Calculations on MgCdVO₄ [Cm] with GGA-PBEsol yield a computed VBM–CBM gap of 0.3 eV.